Simulation summary

compound, system, functional, remark, result
amorphous 3:1:1 indium-gallium-zinc oxide, "O atom (bonded to 1 In and 2 Ga; 3.14 Å from the defect) at interstitial H (charge -1; as H on metal; nearest metals In at 1.9 Å, In at 1.9 Å, Ga at 2.7 Å, Zn at 3.0 Å and Zn at 3.0 Å)", DFT-r2SCAN, such values missed their lab check; a learned potential made the glass; usually not the lowest form at this charge; includes a lasting rearrangement of the glass, C_Q (e²qQ/h) of ¹⁷O 3.69 MHz; EFG asymmetry parameter η 0.74
"O(ads) on bare InAs(110), atomic adsorption", surface concentration 0.64E14 cm-2, ωB97M-V//r2SCAN+rVV10, the same calculation in r2SCAN+rVV10 missed its lab check; a bond of the surface opens, adsorption energy (negative if bound) -3.96 eV; ΔE_ads relative to ½ O2(g) -1.29 eV
gaseous Cr(PF3)2, name: bis(trifluorophosphine)chromium, ωB97X-D3(BJ), -, zero-point energy 0.550 eV
isolated neutral Cr–Sr atom pair, lowest unrestricted SCF solution located, scalar-relativistic LDA, unlike r2SCAN's, 2M_S at R = 1.2 Å 2; 2M_S at R = 1.3 Å 2; 2M_S at R = 1.4 Å 2; 2M_S at R = 1.5 Å 2; 2M_S at R = 1.6 Å 2
host Hf-O bond close to the interface of an amorphous HfO2 film on amorphous SiO2, "2.1 Å into the amorphous HfO2 from interface 1, total charge 0, reaction: Hf-O + HF → Hf-F + H-O", DFT-HSE06, one path at one site in one model; the end is hardly a minimum; not checked against measurements, reverse activation energy 0.02 eV; energy change of the reaction (products minus reactants) 1.15 eV
amorphous 3:1:2 indium-gallium-zinc oxide, "O atom (bonded to 4 In; 2.60 Å from the defect) at an O vacancy holding two H (charge +2; as one H on metal and a hydroxyl; the missing O was bonded to 4 In; nearest metals In at 2.0 Å, In at 2.2 Å, In at 2.3 Å, In at 2.5 Å and Ga at 3.5 Å)", HSE06 on r2SCAN geometries, such values missed their lab check; a learned potential made the glass; includes a lasting rearrangement of the glass, C_Q (e²qQ/h) of ¹⁷O -2.49 MHz
amorphous Al2O3 with 7.2 OH per nm², "reaction O-H* + Ru(tmm)(CO)3 → O-Ru(CO)3(tmm·H)* (Ru(tmm)(CO)3 = tricarbonyl(trimethylenemethane)ruthenium) at a full inhibitor layer of aniline (bound by aniline + OH* → C6H6N* + H2O; 4.5 per nm²), 1.11 nm² cell, gas at 10 Pa", transition-state theory on r2SCAN+rVV10, "not checked against measurements; from a constrained structure, not a true saddle; one patch of a glass that a learned potential made; the slab has a lower form; with estimated vibrations", "log10 A (s⁻¹), reaction from the adsorbed state, 250 °C 12.0; log10 of the forward rate constant from the adsorbed state (s⁻¹) at 250 °C -68.5"
polar dissociation of an isolated InBr3(C2H4) molecule to InBr3⁻ and C2H4⁺ by electron impact, -, r2SCAN-D4//ωB97X-D3(BJ), not checked against measurements, thermodynamic threshold energy at 0 K 8.16 eV
cyclo[CH2CHCHCHCHCH] adsorbed on Si-terminated C54-TiSi2(111), -, rev-vdW-DF2, -, minimum bond length from adsorbed-species carbon to surface silicon 2.00 angstrom; longest C–C bond in the adsorbed species 1.52 angstrom
*CH3CHCH2 → *CH2CHCH2 + *H on NiSi2(111) (Si-terminated), -, r2SCAN+rVV10//rev-vdW-DF2, not checked against measurements, "reaction energy E_rxn, non-interacting separate adsorbates 0.06 eV"
the reaction Ta(NH3)Br3* → Ta(NH2)Br3* + H* on N-terminated ε-TaN(10-11), -, r2SCAN+rVV10//rev-vdW-DF2, the same calculation in rev-vdW-DF2 missed its lab check, "ETS − EIS, with the adsorbed reactant as initial state 1.06 eV"
decomposition of the SiH adsorbate to H and Si adatoms on tungsten (110), -, harmonic transition-state theory on rev-vdW-DF2, this method missed its lab check on barriers; the saddle is mainly another motion than the bond's breaking, "200 °C forward rate constant, log10(k/s⁻¹) 10.2; 300 °C forward rate constant, log10(k/s⁻¹) 10.7; 400 °C forward rate constant, log10(k/s⁻¹) 11.1; log10 of the backward rate constant in site⁻¹ s⁻¹ at 300 °C and unit coverages 7.7"